Simulation summary

the substitutional carbon complex at sites B(-1,0), B(1,1), N(0,0) and N(1,0) in hexagonal boron nitride under an applied strain of (−1%, −1%) was studied in r²SCAN ΔSCF energy and orbital transition dipole, with a fixed refractive index, where its inverse radiative decay rate equals 9.36 ns.